Q: What does LAK give for rhombohedral YLaGeSe (space group R3m)?
A: The density of states N(E) averaged over approximately EF ± 0.2 eV is 0.151 states/eV per atom and the average vF is 3.846 10⁵ m/s.

Task: estimate the mBEEF result for cubic Cu₃AsSe₄ (space group P-43m) (at 0.5 GPa).
Answer: density of states N(E) averaged over approximately EF ± 0.2 eV 0.332 states/eV per atom

Task: estimate the r²SCAN result for B2 ZnMn (space group Pm-3m) (on the lattice of TaMn).
Answer: density of states N(E) averaged over approximately EF ± 0.2 eV 0.511 states/eV per atom, average vF 5.971 10⁵ m/s, degree of spin polarisation around EF -43.71 % and largest atomic spin magnetic moment 3.861 Bohr magnetons
Measurements on unstrained Mn0.50Zn0.50 (alloy, β1, CsCl type, Pm-3m) find an ordered moment of 3.4 μB (for Mn, canted, total Mn moment, neutron diffraction).

Task: estimate the optPBE-vdW result for orthorhombic Ni₂CoFe₃ (space group Pmmm).
Answer: density of states N(E) averaged over approximately EF ± 0.2 eV 0.920 states/eV per atom, degree of spin polarisation around EF -58.00 % and largest atomic spin magnetic moment 2.610 Bohr magnetons

Q: What does PBEsol give for tetragonal In₂LuBa (space group P4/mmm)?
A: The density of states N(E) averaged over approximately EF ± 0.2 eV is 0.703 states/eV per atom and the average vF is 4.499 10⁵ m/s.

Q: What does MS-B86bl give for A15 Cr₃Ge?
A: The density of states N(E) averaged over approximately EF ± 0.2 eV is 0.731 states/eV per atom.

Q: What does r2SCAN+rVV10 give for cubic RuV₂Ta (space group F-43m)?
A: The density of states N(E) averaged over approximately EF ± 0.2 eV is 0.618 states/eV per atom, the average vF is 4.511 10⁵ m/s, the free-carrier plasma energy averaged over all directions is 5.490 eV and the ρ × λ (directional average) is 9.267 10⁻¹⁶ Ω m².

Q: What does PBEsol give for rhombohedral CuNb₂C (space group R-3m)?
A: The density of states N(E) averaged over approximately EF ± 0.2 eV is 0.599 states/eV per atom, the average vF is 3.840 10⁵ m/s, the Hill shear modulus is 92.23 GPa, the Young's modulus E in the Hill approximation is 237.9 GPa, the C11 is 357.6 GPa and the C12 is 117.3 GPa.